Computed values

At the ωB97M-V/SMD//B3LYP-D4 level, the oxidation of Si(OH)$_2$F-CH$_2$SiH$_3$ at its Si-C bond by HO$_2$⁻ ion in water (cluster model of SiC or SiCO) (3 extra explicit H2O, [etchant] = 1 M, multistep oxidation pathway) (remark: this method missed its lab check; probably too high, as this functional overestimates saddles with a long O-O bond) shows an E$_{el}$(TS2) − E$_{el}$(separated reactants) for C-O bond formation, Si-C and O-O bond cleavage and H transfer of 43.9 kJ mol⁻¹.

According to ωB97M-V/SMD//B3LYP-D4, the cleavage of the Si–Ge bond by aqueous NH$_2$O⁻ in the SiH$_3$-GeH$_3$ cluster model of SiGe (with 3 extra explicit water molecules and 1 M etchant, via an associative route) (remark: this method missed its lab check; no saddle was found, so a constrained structure stands in for it) has a TS2 electronic energy (Si-Ge bond breaks, vs. free reactants) of -38.0 kJ mol⁻¹.

At the ωB97M-V/SMD//B3LYP-D4 level, the aqueous cleavage of the Si-Cl bond of Si(SiH3)3-Cl (a cluster model of silicon after a halogen's etch) by HO2⁻ (keeping its O-O bond) (3 further explicit waters, etchant at 1 mol/L, associative path) (remark: this method missed its lab check; no saddle was found, so a constrained structure stands in for it) shows a TS2 electronic energy (Si-Cl bond breaks, vs. free reactants) of -124.9 kJ mol⁻¹.

According to ωB97M-V/SMD//B3LYP-D4, aqueous Ti–N bond cleavage by H$_2$O$_2$ (O–O bond intact) in the Ti(OH)$_3$-NH$_2$ cluster model of an oxidized titanium nitride surface (3 extra explicit H2O, [etchant] = 1 M, incoming ligand coordinates to the metal first) (remark: this method missed its lab check; includes the metal's uptake of water; the metal may hold too few waters) has an electronic energy ΔE of the second TS (transfer of 2 H) measured from the separated reactants of -31.7 kJ mol⁻¹ and an electronic energy of the hydrogen-transfer transition state (TS3) referenced to the infinitely separated reactants of -72.7 kJ mol⁻¹.

At the ωB97M-V/SMD//B3LYP-D4 level, Si–Br bond cleavage in SiH$_3$-Br by HF in aqueous solution (with 3 extra explicit water molecules and 1 M etchant, via an associative route) (remark: this method missed its lab check; no saddle was found, so a constrained structure stands in for it) shows a TS2 electronic energy (Si-Br bond breaks, vs. free reactants) of -52.5 kJ mol⁻¹.

According to ωB97M-V/SMD//B3LYP-D4, the aqueous-phase Si-C oxidation of SiF$_3$-CH$_2$SiH$_3$ (cluster model of either SiC or SiCO) by H$_2$O$_2$ (3 extra explicit H2O, [etchant] = 1 M, multistep oxidation pathway) (remark: this method missed its lab check; probably too high, as this functional overestimates saddles with a long O-O bond) has an electronic energy of the second transition state relative to the separated reactants (Si-O forms, C-O forms, Si-C breaks, O-O breaks and H transfer) of 76.4 kJ/mol.

According to ωB97M-V/SMD//B3LYP-D4, the aqueous reaction of water with the InAs model cluster In(OH)$_2$(H$_2$O)-AsH$_2$ that breaks the In–As bond (hydrolysis in pure water, 3 additional explicit water molecules) (remark: this method missed its lab check; includes the metal's uptake of water; the metal may hold too few waters) has a TS2 electronic energy (In-As bond breaks, vs. free reactants) of 0.9 kJ mol⁻¹ and an electronic energy of the post-reaction complex with respect to the separated reactants of -4.9 kJ mol⁻¹.

According to ωB97M-V/SMD//B3LYP-D4, the Si-Si bond-breaking attack of OH⁻(aq) on the Si(SiH$_3$)$_3$-SiH$_3$ cluster model of silicon (with 3 extra explicit water molecules and 1 M etchant, via an associative route) (remark: this method missed its lab check; no saddle was found, so a constrained structure stands in for it) has an E$_{elec}$ of the Si–Si cleavage transition state TS2 relative to the sum of the isolated reactant energies of -28.9 kJ mol⁻¹.

According to ωB97M-V/SMD//B3LYP-D4, H$_3$PO$_4$-mediated aqueous-phase cleavage of the Si-O bond at SiF$_2$-O in the ring SiF$_2$O(SiH$_2$O)$_3$, standing for SiO$_2$ (with 3 extra explicit water molecules and 1 M etchant, via an associative route) (remark: this method missed its lab check; a structure keeps a stray imaginary mode) has a TS2 electronic energy (H transfer, vs. free reactants) of -20.2 kJ mol⁻¹.